Calculated properties

HgZn3Te4 (space group I-42m)
functional: DFT (r2SCAN)
formation energy: -0.47 eV/atom

Li2MgN2Zn (space group R3m, no. 160)
functional: DFT (r2SCAN)
formation energy: -0.59 eV/atom

I2PdS2Se4 (space group P-1, no. 2)
functional: optB86b-vdW
formation energy: -0.05 eV/atom

BCoMo (space group Pnma, no. 62)
functional: DFT (r2SCAN)
formation energy: -0.38 eV/atom

Ra2IrO5 (space group Pnma)
functional: r²SCAN+rVV10
formation energy: -2.05 eV/atom

SrCaP2 (space group P-62m)
functional: DFT (r2SCAN)
formation energy: -1.27 eV/atom

Ca3Ni2O7 (space group Cmc2_1, no. 36)
functional: DFT (r2SCAN)
formation energy: -2.08 eV/atom

BiRhZr (space group F-43m, no. 216)
functional: DFT (r2SCAN)
formation energy: -0.84 eV/atom

Na4O3Zn (space group Cc, no. 9)
functional: r²SCAN+U
formation energy: -1.51 eV/atom

tetragonal barium yttrium tantalate
functional: r²SCANh
formation energy: -3.49 eV/atom

rubidium hexafluoroscandate (space group Fm-3m, no. 225)
functional: r²SCAN+rVV10
formation energy: -3.56 eV/atom

BaO8V3 (space group Cm, no. 8)
functional: DFT (r2SCAN)
formation energy: -2.65 eV/atom

MoTi (space group Cmmm, no. 65)
functional: DFT (r2SCAN)
formation energy: -0.06 eV/atom

As4Pd4Sr3 (space group Pmmm, no. 47)
functional: r²SCAN+rVV10
formation energy: -0.99 eV/atom

BiFeO6SrTi (space group R3, no. 146)
functional: r²SCAN+U
formation energy: -2.48 eV/atom

GdScO3 (space group Pnma)
functional: hybrid DFT (HSE06)
formation energy: -3.64 eV/atom

C12H7O3F (space group P-1)
functional: HSE06+D3
formation energy: -0.30 eV/atom

Pt2SnSb2Te (space group Pm), no spin
functional: DFT (r2SCAN)
formation energy: -0.54 eV/atom

ILaNiO6 (space group P312, no. 149)
functional: DFT (r2SCAN)
formation energy: -1.60 eV/atom

Cd2Pb2As3P (space group C2)
functional: r²SCAN+rVV10
formation energy: -0.01 eV/atom

Mn2O5Sr2 (space group Pbam, no. 55)
functional: r²SCAN+U
formation energy: -2.61 eV/atom

Ge2Rb2Se5 (space group C2/c, no. 15)
functional: r²SCAN+rVV10
formation energy: -0.81 eV/atom

Ba2O8Ti3 (space group C2/c, no. 15)
functional: r²SCAN+U
formation energy: -3.33 eV/atom

AlCdInSe4 (space group I-4, no. 82)
functional: DFT (r2SCAN)
formation energy: -0.86 eV/atom